First-principles data

Within harmonic transition-state theory on rev-vdW-DF2, the reaction Ni(CH<sub>2</sub>CHCH<sub>2</sub>)<sub>2</sub>* + H* → Ni(CH<sub>2</sub>CHCH<sub>2</sub>)* + CH<sub>3</sub>CHCH<sub>2</sub>* on Al-terminated NiAl(100) (remark: this method missed its lab check on barriers; only an estimate, as no saddle converged) is found to have a log10 of the forward rate constant in site⁻¹ s⁻¹ at 200 °C and unit coverages of 2.7, a log10 of the forward rate constant in site⁻¹ s⁻¹ at 300 °C and unit coverages of 4.7, a log10 of the forward rate constant in site⁻¹ s⁻¹ at 400 °C and unit coverages of 6.2 and a log10 of the reverse rate constant in s⁻¹ at 300 °C, per site at unit coverages of -1.9.
Within harmonic transition-state theory on rev-vdW-DF2, CF<sub>3</sub>C(O)O(a) → CF<sub>2</sub>C(O)O(a) + F(a) on the Ir(100) facet (remark: this method missed its lab check on barriers) is found to have a log10(k<sub>f</sub>/s⁻¹) at 200 °C of -0.4, a log10(k<sub>f</sub>/s⁻¹) at 300 °C of 2.0, a log10(k<sub>f</sub>/s⁻¹) at 400 °C of 3.6 and a log10 of the reverse rate constant in s⁻¹ at 300 °C, per site at unit coverages of 2.0.
CH<sub>3</sub>CH<sub>2</sub>I(a) → C<sub>2</sub>H<sub>5</sub>(a) + I(a) on the Ru(0001) surface with a preadsorbed oxygen density of 9.8 atoms/nm² (simulation cell of 1.02 nm² in the surface plane) was studied in harmonic transition-state theory on r²SCAN+rVV10//rev-vdW-DF2 (remark: the same calculation in rev-vdW-DF2 missed its lab check on clean surfaces' barriers; a structure isn't fully relaxed), where its log10(k<sub>f</sub>/s⁻¹) at 200 °C equals 8.6, its log10(k<sub>f</sub>/s⁻¹) at 300 °C equals 9.5 and its log10(k<sub>f</sub>/s⁻¹) at 400 °C equals 10.1.
Within harmonic transition-state theory on rev-vdW-DF2, the reaction H2O* → OH* + H* on Mo(110) precovered with 12.5 CO per nm² (1.12 nm² cell) (remark: this method missed its lab check on clean surfaces' barriers) is found to have a log10(k<sub>f</sub>/s⁻¹) at 200 °C of 8.0, a log10(k<sub>f</sub>/s⁻¹) at 300 °C of 9.0, a log10(k<sub>f</sub>/s⁻¹) at 400 °C of 9.7 and a log10 of the reverse rate constant in s⁻¹ at 300 °C, per site at unit coverages of -0.5.